| Compound | Space group | Theory | Formation energy from the elements [eV atom⁻¹] |
|---|---|---|---|
| V4O9F2 | I4mm | r²SCAN+U | -2.33 |
| magnesium aluminum vanadium nitride MgAlV₃N₅ | P3m1, No. 156 | r2SCAN meta-GGA | -1.27 |